First-principles data

the reaction SiHOH* → OH* + SiH* on Si-terminated tetragonal MoSi2(112)
functional: harmonic transition-state theory on rev-vdW-DF2
remark: this method missed its lab check on barriers; the surface itself rearranges
log10 of the reverse rate coefficient in s⁻¹ per surface site at 300 °C, for unit coverages of the reacting species: 6.3

wurtzite AlN (P63mc), Cl on N's site, in its lowest form at each charge
functional: r²SCAN
remark: not checked against measurements
lowest principal value of the defect elastic dipole, q = +1, Fermi energy at the valence-band maximum (expansion positive): 14.0 eV
intermediate principal component of the defect elastic dipole in charge state +1, Fermi energy at the valence-band maximum, positive for a defect that expands the host: 15.9 eV
highest principal component of the elastic dipole tensor, P_max (charge state +1, Fermi level at the valence band maximum, positive for expansion of the host): 24.7 eV

bare ruthenium(0001), (cyclopentadienyl)tris(dimethylamido)hafnium adsorbed on a full inhibitor layer of methanesulfonic acid (bound by MeSO3H → CH3SO3* + ½ H2; 5.7 per nm²), slab cell with a surface area of 1.57 nm²
functional: transition-state theory on rev-vdW-DF2//r²SCAN+rVV10
remark: not checked against measurements; with estimated vibrations
log10(k_des/s⁻¹) for molecular desorption at 150 °C: 12.8

rutile SnO₂, V_O defect, charge +1, spin 1/2, about C2v symmetry, nucleus: Sn with 6 O at 2.05 to 2.08 Å, 3.78 Å from the atom with the most spin, mean of 2 alike
functional: HSE06
remark: the isotropic part lacks core polarization
A(¹¹⁹Sn) principal value (smallest in magnitude): -174 MHz
principal ¹¹⁹Sn hyperfine coupling constant of intermediate magnitude: -174 MHz
largest-magnitude principal value of the ¹¹⁹Sn hyperfine tensor: -174 MHz

Si nitride Si-N bond cleavage by OH⁻ (Si(NH₂)(OH)₂-N(SiH₃)₂ cluster, aqueous phase), 3 added explicit waters, c(etchant) = 1 mol/L, along the associative path
functional: PBE0-D3(BJ)/SMD//B3LYP-D4
remark: this method missed its lab check
G(TS4) − G(separated reactants) for Si-N cleavage at 25 °C: 45.4 kJ mol⁻¹
Gibbs energy ΔG of the post-reactive complex relative to the reactants at infinite separation (25 °C): -24.6 kJ mol⁻¹

the reaction Pt(CH2CHCH2)2(g) + 2 SiH3Cl(g) → PtSi(s) + 2 CH3CHCH2(g) + SiCl2(g) + 2 H2(g)
functional: CCSD(T) with measured sublimation enthalpies and rev-vdW-DF2's formation energy of the solid
heat of reaction at 298 K (ΔH): -2.08 eV

amorphous MoO3 with 4.1 OH per nm² (a model of molybdenum's native oxide), reaction O-H* + Ru(C6H6)(chd) → O-Ru(chd)(C6H6·H)* (Ru(C6H6)(chd) = (benzene)(1,3-cyclohexadiene)ruthenium), 1.46 nm² cell, gas at 10 Pa
functional: transition-state theory on HSE06-D3(BJ)//r²SCAN+rVV10
remark: r2SCAN+rVV10 missed its lab check on sticking probabilities; a lower path may exist; from a constrained structure, not a true saddle; its electronic state is in doubt; one patch of a glass that a learned potential made; the product can fall back, so it assumes a further step that takes 1 s; with estimated vibrations
log10 of the net turnover frequency in s⁻¹ at 150 °C, neglecting competing reactions: -15.6
log10 of the net turnover frequency in s⁻¹ at 250 °C, neglecting competing reactions: -10.5
log10 of the net turnover frequency in s⁻¹ at 350 °C, neglecting competing reactions: -8.9
log10 of the net turnover frequency in s⁻¹ at 450 °C, neglecting competing reactions: -8.0

amorphous InGaZnO4 of low density (4.75 g/cm³), O atom (bonded to 1 Ga and 2 Zn at 1.81 to 1.99 Å), defect-free, quenched sample 1
functional: LAK on r²SCAN geometries
remark: such values missed their lab check; a learned potential made the glass
nuclear quadrupole coupling constant C_Q of ¹⁷O: 4.15 MHz

Pt vacancy in a stack of monoclinic HfO2(010) between Pt(111) electrodes, electrode plane in contact with the oxide, interface 1, first shell of 1 O + 9 Pt, defect coverage 9.4×10¹³ cm⁻²
functional: HSE06
remark: one site in one model; run without spin; only its sign was checked against measurements
electron barrier shift (positive for an increase in effective work function): 0.07 eV

β-Si₃N₄(10-10), surface coverage 4.5 NH₂ nm⁻² and 4.5 NH nm⁻², reaction NH2* + H2S → SH* + NH3 (surface group's replacement), lateral cell area of 1.32 nm²
functional: HSE06-D3(BJ)//r²SCAN+rVV10
remark: not checked against measurements
precursor-state adsorption energy before reaction (negative = bound): -0.52 eV
overall reaction energy, from separated reactants to separated products: 0.09 eV
energy of reaction from isolated reactants to isolated products, at the best site identified: -0.03 eV
energy of reaction from isolated reactants to adsorbed products, before any product desorbs: -0.34 eV
desorption energy of the gaseous product: 0.43 eV

a free-standing (101) film of 8 cation layers cut from non-polar orthorhombic (Pbcn) Hf0.5Zr0.5O2, indexed on a 4.9 × 5.7 × 5.2 Å cell, Hf and Zr in alternate planes, bare
functional: r²SCAN+rVV10
remark: not checked against measurements; it may have no barrier to the lower form; only metastable
average bond length in cation layer 1 from the surface with the higher vacuum level: 2.089 Å
average bond length in cation layer 2 from the surface with the higher vacuum level: 2.109 Å
average bond length in cation layer 3 from the surface with the higher vacuum level: 2.081 Å
average bond length in cation layer 4 from the surface with the higher vacuum level: 2.088 Å
average bond length in cation layer 5 from the surface with the higher vacuum level: 2.086 Å
average bond length in cation layer 6 from the surface with the higher vacuum level: 2.078 Å

monoclinic Ga₂O₃, Nᵢ defect, charge +1, spin 1, about Cs symmetry, nucleus: O with 3 Ga at 1.84 to 1.92 Å, 2.69 Å from the atom with the most spin, mean of 2 alike
functional: HSE06
isotropic part of the ¹⁷O hyperfine tensor: -9.55 MHz
anisotropic ¹⁷O hyperfine coupling constant b (A∥ = a + 2b): -2.31 MHz
quadrupolar coupling constant χ of oxygen-17: 6.85 MHz
ηQ: 0.08
spin density integrated over the atom's Voronoi cell: 0.029 electrons
l = 0 projected spin population in the atom's PAW sphere: 0.002 electrons

isolated neutral P–Kr atom pair, lowest-lying electronic state obtained
functional: scalar-relativistic r²SCAN
relative energy E_rel of the second-lowest vs. the lowest electronic configuration found at 0.7 Å: 0.09 eV
relative energy E_rel of the second-lowest vs. the lowest electronic configuration found at 0.8 Å: 0.91 eV
relative energy E_rel of the second-lowest vs. the lowest electronic configuration found at 0.9 Å: 0.05 eV
relative energy E_rel of the second-lowest vs. the lowest electronic configuration found at 2.2 Å: 0.61 eV
relative energy E_rel of the second-lowest vs. the lowest electronic configuration found at 2.4 Å: 0.23 eV
relative energy E_rel of the second-lowest vs. the lowest electronic configuration found at 2.6 Å: 0.85 eV

c-Si, Sn_Si-V_Si, M_tot = 1 μ_B at q = -1, M_tot = 0 μ_B at q = -2
functional: DD-r²SCAN
remark: it has rearranged away from the named sites; such values missed their lab check
reorganization energy in charge state -1, from the optimized geometry of charge state -2: 0.05 eV
Huang–Rhys factor S for relaxation in charge state -1 from the geometry of charge state -2: 2.0
ħΩ (charge -1, -1/-2 configuration coordinate): 25 meV
reorganization energy in charge state -2, from the optimized geometry of charge state -1: 0.05 eV
Huang–Rhys factor S for relaxation in charge state -2 from the geometry of charge state -1: 2.0
ħΩ (charge -2, -1/-2 configuration coordinate): 26 meV

hydroxylated anatase TiO2(001), with 4.7 terminal OH per nm², reaction O-H* + O-TiCl3* → (O)2TiCl2* + HCl (later ligand exchange; following O-H* + TiCl4 → O-TiCl3* + HCl; the grafted Ti is bonded to one O and one OH of the surface), 1.28 nm² cell
functional: RPBE//r²SCAN+rVV10
remark: not checked against measurements
reaction energy ΔEr to the isolated products: -0.58 eV
pre-desorption reaction energy (to adsorbed products): -0.50 eV
desorption energy of the gaseous product: -0.08 eV

an isolated pair of neutral Be and Si atoms, lowest electronic state found, classical scattering by the repulsive part of the potential, by centre-of-mass energy
functional: scalar-relativistic PBE0
remark: not checked against measurements
transport cross-section σtr at E = 100 eV: 1.58 Å²
transport cross-section σtr at E = 300 eV: 0.756 Å²
transport cross-section σtr at E = 1000 eV: 0.285 Å²
transport cross-section σtr at E = 3000 eV: 0.0900 Å²

O on S's site beside O on S's site in the same plane in free-standing monolayer 2H-MoS2
functional: rev-vdW-DF2
remark: not checked against measurements
E_f(q=0), references O₂ gas and α-S: -2.71 eV

amorphous indium gallium zinc oxide with an atomic ratio of In:Ga:Zn = 1:3:6, O atom (neighbours Zn at 2.07 Å (which has 4 O), In at 2.10 Å (5 O), Zn at 2.11 Å (5 O), In at 2.12 Å (4 O); 2.76 Å from the defect) at an O vacancy (charge +1; the missing O was bonded to 3 In and 1 Zn; nearest metals In at 2.3 Å, Zn at 2.5 Å, In at 2.5 Å, In at 2.6 Å and In at 3.0 Å)
functional: r²SCAN
remark: not checked against measurements; a learned potential made the glass; it may ionize in a larger cell; this form is never the stable one in HSE06
A_iso(¹⁷O): -78.0 MHz
¹⁷O hyperfine principal value (smallest in magnitude): -66.0 MHz
¹⁷O hyperfine tensor eigenvalue of second-largest magnitude: -67.0 MHz
¹⁷O hyperfine principal value (largest in magnitude): -102 MHz

4H-SiC (P6₃mc), Ni_Si defect, 4H polytype, charge -2, spin 1, on the hexagonal site of Si, about C3v symmetry, nucleus: Ni with 4 C at 2.01 to 2.03 Å, part of the defect and with the most spin
functional: HSE06
remark: transition-metal guests' couplings missed their lab check; much of the isotropic part may be the PAW potential's error; the orbital term is left out, and may be large
isotropic ⁶¹Ni hyperfine interaction: 35.5 MHz

clean (110) surface of tungsten, surface W atom (bonded to 10 W, and to Hf and I of the adsorbate; level with the adsorbate-free surface's top heavy atom; one of 4 alike) beside intact adsorbed HfI4, 0.88 nm⁻² coverage
functional: r²SCAN ΔSCF on r²SCAN+rVV10 geometries
remark: its lab check passed, but had no case like this; partly dissociated, with a bond stretched by over 18%
binding energy Eb of the tungsten 4f7/2 level with respect to the Fermi energy after calibration to one experimental line: 31.05 eV
ΔBE(W 4f7/2) vs. the substrate peak: -0.34 eV
initial-state contribution to the substrate-referenced tungsten 4f7/2 binding-energy shift: -0.25 eV
final-state contribution to the W 4f7/2 core-level shift relative to the substrate peak: -0.09 eV

bare copper(111), reaction [C4H9S]* + Ta(NMe2)5 → NMe2* + [C4H9S]Ta(NMe2)4 (Ta(NMe2)5 = pentakis(dimethylamido)tantalum) at a full inhibitor layer of butanethiol (bound by BuSH → C4H9S* + ½ H2; 6.1 per nm²), in-plane cell area 1.48 nm², pressure of the gas 10 Pa
functional: transition-state theory on rev-vdW-DF2//r²SCAN+rVV10
remark: not checked against measurements; a surface atom is drawn up, over an unknown barrier; an inhibitor lifts off the surface, over an unknown barrier; from a constrained structure, not a true saddle; includes a rearrangement of the surface; the final products' energy is unknown; the top may be a constrained point on the way into the layer; with estimated vibrations
log10 of the net turnover frequency in s⁻¹ at 150 °C, neglecting competing reactions: -30.9
log10 of the net turnover frequency in s⁻¹ at 250 °C, neglecting competing reactions: -25.3
log10 of the net turnover frequency in s⁻¹ at 350 °C, neglecting competing reactions: -21.5

one added water molecule (whole or as two hydroxyls) in amorphous In-Ga oxide (In:Ga = 2:1), at a site beside a void where it rests at charge 0 as two hydroxyls, with O bonded to In at 2.16 Å, In at 2.20 Å, In at 2.46 Å, and O bonded to Ga at 2.07 Å, Ga at 2.09 Å, In at 2.38 Å
functional: HSE06 (relaxed in HSE06)
remark: a learned potential made the glass; not checked against measurements, and a related check on crystals missed; one site in one model
ΔE(molecule → 2 OH): -0.80 eV

reaction of the SiO₂ model cluster Si(OSiH₃)₃-OH with two molecules of HF in water that breaks the Si–O bond, microsolvated by 3 additional H2O, c(preassociated etchant) = 1 mol/L, associative path
functional: LC-ωPBE-D3(BJ)/SMD//B3LYP-D4
remark: this method missed its lab check
reactant-complex free energy at 25 °C, referenced to the free reactants: 28.6 kJ mol⁻¹
first transition-state free energy referenced to the reactants at infinite separation (silicon–fluorine bond formation, 25 °C): 71.0 kJ mol⁻¹
G_rel of the 1st intermediate (adduct, T = 25 °C, referenced to separated reactants): 54.5 kJ mol⁻¹
relative Gibbs energy of TS2 (2 H transfers, 25 °C, separated reactants = 0): 53.4 kJ mol⁻¹
Gibbs free energy of the second intermediate (adduct) relative to the separated reactants at 25 °C: 37.0 kJ mol⁻¹
Gibbs energy ΔG of the Si–O bond-breaking transition state TS3 at 25 °C referenced to infinitely separated reactants: 49.5 kJ mol⁻¹

WC (P-6m2), Ni diffusion by exchange with a vacancy, on the W sublattice, in a pair with one W vacancy
functional: optB86b-vdW on r²SCAN geometries
remark: not checked against measurements
solute–vacancy binding energy (positive = attractive): 0.52 eV

ScAl₃ (Pm-3m), In diffusion by exchange with a vacancy, on the Al sublattice, in a pair with one Al vacancy
functional: PBEsol on r²SCAN geometries
remark: not checked against measurements; activation energies built on it missed their lab check
migration energy for three-dimensional diffusion: 1.05 eV
energy of the highest solute–vacancy exchange transition state above the lowest-energy solute–vacancy pair: 0.85 eV

α-quartz SiO₂ (P3₂21), Al_Si-Cuᵢ, charge -1, spin 1/2, about C2 symmetry, nucleus: O with 2 Si at 1.59 to 1.65 Å, 3.54 Å from the atom with the most spin, mean of 2 alike
functional: PBEsol on HSE06 geometries
remark: this charge is never the stable one
isotropic part of the ¹⁷O hyperfine tensor: -11.8 MHz
anisotropic ¹⁷O hyperfine coupling constant b (A∥ = a + 2b): -1.72 MHz
quadrupolar coupling constant χ of oxygen-17: -5.22 MHz
spin density integrated over the atom's Voronoi cell: 0.013 electrons

N dopant at the O site of amorphous In-Zn-O with cation ratio In:Zn = 2:1, on a fourfold-coordinated O site with In neighbors at 2.05, 2.10, 2.20 and 2.34 Å in the defect-free host
functional: r²SCAN
remark: a learned potential made the glass; not checked against measurements, and a related check on crystals missed; one site in one model; in a larger cell the conduction band may take its electrons
(+1/-1) transition level above the valence band: 1.23 eV

amorphous indium gallium zinc oxide with an atomic ratio of In:Ga:Zn = 2:1:1, O atom (bonded to 2 In and 1 Ga; 3.29 Å from the defect) at an O vacancy holding one H (charge -1; as H on metal; the missing O was bonded to 3 In and 1 Ga; nearest metals In at 1.8 Å, In at 2.4 Å, Ga at 2.6 Å, In at 3.5 Å and In at 3.6 Å)
functional: HSE06 on r²SCAN geometries
remark: such values missed their lab check; a learned potential made the glass; it may ionize in a larger cell; metals trap two of the electrons, and in HSE06 such forms are almost never as stable as charge +1; includes a lasting rearrangement of the glass
nuclear quadrupole coupling constant C_Q of ¹⁷O: 4.76 MHz

the gas-phase dissociation Zn(dmae)⁻ (rearranged) → Zn + dmae⁻, dmae: 2-dimethylaminoethoxo
functional: ωB97M-V//ωB97X-D3(BJ)
remark: not checked against measurements
dissociation energy at 0 K: 1.14 eV

the reaction Mo(CH2CHCHCH2)2(CH2CHCCH2)* → Mo(CH2CHCHCH2)2* + CH2CHCCH2* on Mo(110)
functional: r²SCAN+rVV10//rev-vdW-DF2
remark: this method puts whole depositions too far uphill
ΔEr (each adsorbed species calculated separately): -0.89 eV

hydrolytic cleavage of the zirconium–oxygen bond of the ZrO₂ model compound ZrF₃-OZr(OH)₃ by H2O in an aqueous medium, hydrolysis in pure water, 3 additional explicit water molecules
functional: r²SCAN-D4/SMD//B3LYP-D4
remark: this method missed its lab check; includes the metal's uptake of water; the metal may hold too few waters; forms with a further bridge, which can be much lower, were left out
reactant-complex free energy at 25 °C, referenced to the free reactants: -82.7 kJ mol⁻¹
relative Gibbs free energy of the Zr–O cleavage TS at 25 °C (separated reactants = 0): -39.9 kJ mol⁻¹
Gibbs energy ΔG of the post-reactive complex relative to the reactants at infinite separation (25 °C): -71.5 kJ mol⁻¹

C (Fd-3m), Ca_C defect
functional: r²SCAN with HSE06 band edges
maximum stable charge state: 2 e
minimum stable charge q_min: -2 e